Simulation summary

YScInN₃ [P3m1], neutral In_Sc defect, 24-atom cell, from the pure elements by PET-OMat-S (machine-learned potential) -> ΔEf 4.42 eV
TaNbC [P3m1], neutral Taᵢ defect, 27-atom cell, from the pure elements by GGA-PBEsol -> ΔEf 7.87 eV